We ran DFT-LDA on a neutral vacancy on the copper sublattice (V_Cu) (site 1 of 2) in PtCu6Zn (P4/mmm, No. 123) (32-atom cell, chemical potentials of the pure elements) (remark: doubtful: it includes the strain energy of another functional's geometry) and found that its defect formation enthalpy ΔHf is 1.78 eV.
When a neutral vacancy on the phosphorus sublattice (V_P) in BaMnRhP2 (I-4m2, No. 119) (25-atom cell, chemical potentials of the pure elements) is calculated with HSE (remark: doubtful: it includes the strain energy of another functional's geometry), the defect formation enthalpy ΔHf is -3.15 eV.
When neutral antisite mercury on the cadmium sublattice (Hg_Cd) (site 7 of 7) in ordered Cd0.875Hg0.125S (P3m1, No. 156) (48-atom cell, chemical potentials of the pure elements) is calculated with PBEsol+D3(BJ) (remark: doubtful: it includes the strain energy of another functional's geometry), the defect formation enthalpy ΔHf is 0.54 eV.
We ran SevenNet-0 (machine-learned potential) on a neutral vacancy on the vanadium sublattice (v_V) in TaNb2VN4 (P-6m2, No. 187) (32-atom cell, chemical potentials of the pure elements) and found that its defect formation enthalpy ΔHf is 2.47 eV.
When a neutral S vacancy (site 2 of 9) in a sheet of HfSn4S9Se (30-atom cell, from the pure elements) is calculated with optB88-vdW (remark: doubtful: it includes the strain energy of another functional's geometry), the defect formation enthalpy ΔHf is 1.56 eV.
We ran GGA-PBEsol on neutral antisite lithium on the yttrium sublattice (Li_Y) in Li2YScSe4 (P2/m, No. 10) (32-atom cell, chemical potentials of the pure elements) and found that its defect formation enthalpy ΔHf is 4.54 eV.
When a neutral vacancy on the vanadium sublattice (v_V) in KAg2VO4 (I-42m, No. 121) (32-atom cell, chemical potentials of the pure elements) is calculated with OFR2 (remark: doubtful: it includes the strain energy of another functional's geometry), the defect formation enthalpy ΔHf is 12.95 eV.
We ran r²SCAN on a neutral Te vacancy in ScAgTe2 (P-421m) (32-atom cell, from the pure elements) and found that its defect formation enthalpy ΔHf is 2.49 eV.
When a neutral In vacancy in Ba5InSi2 (I4/mcm) (32-atom cell, from the pure elements) is calculated with MS1 (remark: doubtful: it includes the strain energy of another functional's geometry), the defect formation enthalpy ΔHf is 1.09 eV.
We ran r2SCAN+D3(BJ) on a neutral vacancy on the sulfur sublattice (v_S) (site 4 of 4) in TaWV2S8 (P-6m2, No. 187) (36-atom cell, chemical potentials of the pure elements) (remark: doubtful) and found that its defect formation enthalpy ΔHf is 3.72 eV.
When a neutral Ir vacancy (next to 8 Ir and 4 Rh) in Ir3Rh2 (I4/mmm) (25-atom cell, Rh-rich) is calculated with r²SCAN, the defect formation enthalpy ΔHf is 1.58 eV.
We ran BLYP on neutral antisite zinc on the silver sublattice (Zn_Ag) (14-fold site) in ScAg8Zn4 (C2/m, No. 12) (26-atom cell, chemical potentials of the pure elements) (remark: doubtful: it includes the strain energy of another functional's geometry) and found that its defect formation enthalpy ΔHf is -0.11 eV.
When neutral antisite selenium on the palladium sublattice (Se_Pd) in Ba4PdSeI2 (P2/m, No. 10) (32-atom cell, chemical potentials of the pure elements) is calculated with PET-OMat-S (machine-learned potential), the defect formation enthalpy ΔHf is -2.91 eV.
When a neutral La vacancy in CaLa2Pt2 (P4/mbm) (30-atom cell, from the pure elements) is calculated with r2SCAN+SOC (remark: doubtful: it includes the strain energy of another functional's geometry), the defect formation enthalpy ΔHf is 2.71 eV.
When a neutral vacancy on the barium sublattice (V_Ba) in BaMgCuAs2 (I-4m2, No. 119) (25-atom cell, chemical potentials of the pure elements) is calculated with MACE-MPA-0 (machine-learned potential), the defect formation enthalpy ΔHf is 3.53 eV.
We ran PET-OMat-S (machine-learned potential) on a neutral vacancy on the gallium sublattice (V_Ga) in TiFe2Ga (Fm-3m, No. 225) (32-atom cell, chemical potentials of the pure elements) and found that its defect formation enthalpy ΔHf is 3.89 eV.
We ran r2SCAN+rVV10 on a neutral Y vacancy in YAlGe (I4/mmm) (30-atom cell, from the pure elements) (remark: doubtful) and found that its defect formation enthalpy ΔHf is 3.10 eV.
We ran rev-vdW-DF2 on a neutral Pd vacancy (next to 8 Pd and 4 Zr) in ZrPd6Ga (P4/mmm) (32-atom cell, from the pure elements) (remark: doubtful: it includes the strain energy of another functional's geometry) and found that its defect formation enthalpy ΔHf is 2.01 eV.
We ran HSE on a neutral carbon interstitial (C_i) in TiVW4N6 (Pm, No. 6) (24-atom cell, chemical potentials of the pure elements) (remark: doubtful: it includes the strain energy of another functional's geometry) and found that its defect formation enthalpy ΔHf is 5.23 eV.
We ran r2SCAN+SOC on a neutral carbon interstitial (C_i) in W4Ir5Zn (P4/mmm, No. 123) (40-atom cell, chemical potentials of the pure elements) (remark: doubtful: it includes the strain energy of another functional's geometry) and found that its defect formation enthalpy ΔHf is 1.12 eV.
We ran r2SCAN+SOC on a neutral vacancy on the yttrium sublattice (V_Y) in La3YIn4 (P4/mmm, No. 123) (32-atom cell, chemical potentials of the pure elements) (remark: doubtful: it includes the strain energy of another functional's geometry) and found that its defect formation enthalpy ΔHf is 1.63 eV.
When a neutral boron interstitial (B_i) in Zr4PN2 (Cmcm, No. 63) (28-atom cell, chemical potentials of the pure elements) is calculated with r²SCAN, the defect formation enthalpy ΔHf is 0.98 eV.
We ran HSE on a neutral vacancy on the sodium sublattice (V_Na) in NaBaHgBi (F-43m, No. 216) (32-atom cell, chemical potentials of the pure elements) (remark: doubtful: it includes the strain energy of another functional's geometry) and found that its defect formation enthalpy ΔHf is 1.74 eV.
When a neutral Ta vacancy in TaCoSi (Pnma) (24-atom cell, from the pure elements) is calculated with MS0 (remark: doubtful: it includes the strain energy of another functional's geometry), the defect formation enthalpy ΔHf is 3.77 eV.
When a neutral hydrogen interstitial (H_i) in Y3PtAuAgIn3 (P3, No. 143) (27-atom cell, chemical potentials of the pure elements) is calculated with r2SCAN+SOC (remark: doubtful: it includes the strain energy of another functional's geometry), the defect formation enthalpy ΔHf is -0.39 eV.
We ran GGA-PBEsol on a neutral Ag-on-Sn antisite in ScAgSnS4 (Imma) (28-atom cell, from the pure elements) and found that its defect formation enthalpy ΔHf is 2.39 eV.
We ran r2SCAN+rVV10 on a neutral Ca vacancy in Ca3Al3Si2TaO14 (P321) (46-atom cell, from the pure elements) (remark: doubtful: the cell isn't fully relaxed) and found that its defect formation enthalpy ΔHf is 11.49 eV.
We ran HSE on a neutral Be vacancy (4-fold site) in NaBe4As3 (R-3m) (32-atom cell, from the pure elements) (remark: doubtful: it includes the strain energy of another functional's geometry) and found that its defect formation enthalpy ΔHf is 0.89 eV.
When neutral antisite nickel on the platinum sublattice (Ni_Pt) (site 1 of 2) in FePt3Ni12 (I4/mmm, No. 139) (32-atom cell, chemical potentials of the pure elements) is calculated with r²SCAN, the defect formation enthalpy ΔHf is 0.58 eV.
When neutral antisite indium on the arsenic sublattice (In_As) (site 2 of 4) in ordered In0.25Ga0.75As (P3m1, No. 156) (32-atom cell, chemical potentials of the pure elements) is calculated with PBEsol+D3 (remark: doubtful: it includes the strain energy of another functional's geometry), the defect formation enthalpy ΔHf is 1.58 eV.
When a neutral selenium interstitial (Se_i) in Ga6Se5S (P3m1, No. 156) (36-atom cell, chemical potentials of the pure elements) is calculated with r2SCAN+rVV10 (remark: doubtful: it includes the strain energy of another functional's geometry), the defect formation enthalpy ΔHf is 1.87 eV.
We ran HSE on a neutral vacancy on the oxygen sublattice (V_O) (site 4 of 6) in CsAuI4O12 (C2, No. 5) (36-atom cell, chemical potentials of the pure elements) (remark: doubtful: it includes the strain energy of another functional's geometry) and found that its defect formation enthalpy ΔHf is 1.19 eV.